DFT results

Crystal & Space group & Theory & Result \\
\hline
Li$_4$TmY$_3$Se$_8$ & R-3m & r2SCAN meta-GGA & electron DOS effective mass 0.84 m_0; N$_c$ at 300 K 1.9e+19 per cm³; energy difference between the first and second conduction bands 0.02 eV; hole mass 0.78 m_0; hole DOS effective mass 2.1 m_0; valence band effective density of states N$_v$ at 300 K 7.9e+19 per cm³ \\
Ba2Pt6SnB & R-3m & r2SCAN meta-GGA & occupation n_5p per Sn atom 3.0; tin 5p band centre (filled states only, Fermi level at zero) -3.67 eV; occupation n_2p per B atom 2.8; boron 2p band centre (filled states only, Fermi level at zero) -4.71 eV \\